* RhPt3Sb8 [R-3]: r2SCAN meta-GGA density of states at the Fermi energy 0.27 per eV per atom
* Pd₂CuSn [Fm3̄m]: r2SCAN meta-GGA real permittivity ε′ at 633 nm -5.8, imaginary part of the dielectric constant at a wavelength of 633 nm 7.0
* BaNi₄O₈ [R3̄m]: r2SCAN+U per-atom electron population of the occupied Ba(5p) states 5.9, band center ε_5p − E_VBM of occupied Ba states -11.74 eV, per-atom electron population of the occupied Ni(3d) states 8.0, band center ε_3d − E_VBM of occupied Ni states -4.15 eV, per-atom electron population of the occupied O(2p) states 4.9, band center ε_2p − E_VBM of occupied O states -3.83 eV
* Eu₃V₂O₃S₄ [P6₃]: r2SCAN meta-GGA volume per atom 18.6 A^3/atom
* ordered ZrAs₀.₅P₀.₅ [P6₃/mmc]: r2SCAN meta-GGA modulus of the arsenic nuclear quadrupole coupling e²Qq/h 6.48 MHz, frequency of the uppermost As NQR line 3.24 MHz, EFG V_zz (P) 0.75 ×10²¹ V/m², η_Q(P) 0.00
* C10H16BrN3 [Cc]: r2SCAN+rVV10 E_f -0.18 eV per atom
* UPuO₅ [C2/c]: r2SCAN+U per-atom electron population of the occupied U(6d) states 1.6, band center ε_6d − E_VBM of occupied U states -3.93 eV, per-atom electron population of the occupied U(5f) states 2.4, band center ε_5f − E_VBM of occupied U states -2.72 eV, per-atom electron population of the occupied Pu(6d) states 1.3, band center ε_6d − E_VBM of occupied Pu states -3.62 eV
* NiPdSn₄ [P4/mmm]: r2SCAN meta-GGA theoretical band gap E_g 0.00 eV
* Tb₆RhBr₁₀ [P1̄]: r2SCAN+rVV10 elastic stiffness constant C44 14.1 GPa, elastic stiffness constant C55 12.3 GPa, elastic stiffness constant C66 12.4 GPa, elastic stiffness constant C14 1.2 GPa, elastic stiffness constant C15 0.7 GPa, elastic stiffness constant C16 -1.4 GPa
* EuZn₂ [Imma], 151Eu Mössbauer parameters: r2SCAN meta-GGA chemical isomer shift of europium with respect to EuF₃ -6.9 mm/s, Eu quadrupole coupling constant 7.29 mm/s, EFG V_zz (Eu) 5.80 ×10²¹ V/m², η_Q(Eu) 0.21
* La2Ni4AlP3 [P-4m2]: r2SCAN meta-GGA per-atom electron population of the occupied Al(3p) states 2.1, per-atom electron population of the occupied P(3p) states 3.8, E_F-referenced center of mass of the occupied P 3p partial DOS -4.26 eV
* RbMnSbTe₃ [P2₁/m]: r2SCAN+rVV10 average Bader charge of Rb 0.79 e, average Bader charge of Mn 0.89 e, average Bader charge of Sb 0.70 e, average Bader charge of Te -0.79 e
* Sr₆La₄Zn₃Ru₂O₂₀ [P1]: r2SCAN meta-GGA average Bader charge of Sr 1.60 e, average Bader charge of La 2.10 e, average Bader charge of Zn 1.36 e, average Bader charge of Ru 2.06 e, average Bader charge of O -1.31 e
* Y₂Pt₄AuSi₃ [P4̄m2]: r2SCAN meta-GGA width of the hyperbolic region 0.00 eV, ⟨ε_2^inter⟩ (800–2500 nm) 32
* Mg₃₀AlTiO₃₂ [P4/mmm]: r2SCAN+U magnetic moment per atom 0.05 μB/atom
* Mg3InSn [P21/m]: r2SCAN meta-GGA intensity reflection coefficient at 450 nm 84 %, intensity reflection coefficient at 550 nm 83 %, intensity reflection coefficient at 633 nm 83 %, intensity reflection coefficient at 650 nm 83 %